{"compound": "SiO2 on Si0.75Ge0.25(001) strained to Si", "system": "mean line of the regular Ge atoms inside the Si0.75Ge0.25 in a stack", "method": "PBEsol ΔSCF on HSE06 geometries", "remark": "one small model of the interface; the alloy is an ordered stand-in", "Ge 2p ΔBE, solid (vs. Si0.75Ge0.25 VBM) minus GeH4 gas (vs. vacuum level) [eV]": -7.57}